First-principles data

[r2SCAN] Na3Al2As3 (space group Cmcm): mean Bader charge (Na) = 0.84 e, mean Bader charge (Al) = 2.00 e, mean Bader charge (As) = -2.17 e
[r2SCAN] Y2CuZn3Ga4 (space group P-4m2): plasma frequency = 5.23 eV, rms Fermi velocity = 7.86 ×10⁵ m/s, resistivity times mean free path = 14.8 ×10⁻¹⁶ Ω m², lowest plasma frequency = 4.91 eV, highest plasma frequency = 5.39 eV, resistivity times mean free path along best axis = 13.9 ×10⁻¹⁶ Ω m²
[r2SCAN] CoPdP (space group P4/nmm) (remark: metallic, and in good metals electrons carry most of the heat): electronic thermal conductivity by Wiedemann Franz at 300 K = 30 W/(m K), bulk over shear modulus = 2.74, longitudinal sound speed = 5.80 km/s, transverse sound speed = 2.88 km/s, mean sound speed = 3.23 km/s, Debye temperature = 415 K, minimum lattice thermal conductivity = 1.2 W/(m K)
[HSE06] triclinic Ac2 Np1 O8 U1 (space group P-1): calculated least direct gap = 2.72 eV
[r2SCAN] orthorhombic Sc5 Y3 (space group Pmm2) (remark: metallic, and in good metals electrons carry most of the heat): bulk over shear modulus = 1.59, longitudinal sound speed = 4.95 km/s, transverse sound speed = 2.89 km/s, mean sound speed = 3.21 km/s, Debye temperature = 314 K, minimum lattice thermal conductivity = 0.65 W/(m K)
[HSE06] tetragonal Cs4 O4 Rh1 (space group I4/m): calculated band gap = 2.5 eV
[r²SCAN+rVV10] monoclinic Cs1 Nb1 S3 (space group P2_1/m): distance to the next valence band = 0.15 eV
[r²SCAN+U] orthorhombic Bi1 Mn1 O4 (space group Cmmm): sizes of spin moments (with spin-orbit coupling, Mn) = 3.22 μB
[r2SCAN] orthorhombic Al5 Pt2 Y1 (space group Immm): elastic constant (C11) = 184 GPa, elastic constant (C12) = 82.0 GPa, elastic constant (C13) = 67.2 GPa, elastic constant (C22) = 189 GPa, elastic constant (C23) = 96.4 GPa, elastic constant (C33) = 205 GPa
[r2SCAN] orthorhombic Ag1 Ga1 Y3 (space group Cmcm): states at the Fermi level per eV per atom of its element (Y 4d) = 0.80, states at the Fermi level per eV per atom of its element (Ag 4d) = 0.087, states at the Fermi level per eV per atom of its element (Ga 4s) = 0.023, states at the Fermi level per eV per atom of its element (Ga 4p) = 0.30
[r²SCAN+U] rhombohedral Ba4 Fe3 Ni1 O12 (space group R-3m): plasma frequency = 0.86 eV, rms Fermi velocity = 1.64 ×10⁵ m/s, resistivity times mean free path = 114 ×10⁻¹⁶ Ω m², lowest plasma frequency = 0.71 eV, highest plasma frequency = 0.93 eV, resistivity times mean free path along best axis = 104 ×10⁻¹⁶ Ω m²
[r²SCAN+rVV10] triclinic C12H12BrIO2 (space group P-1): hole mass (at 9° from [011]) = 6.2 m_e, hole mass (at 22° from the normal to the bc plane) = 10 m_e, hole mass (at 5° from [1−11]) = 16 m_e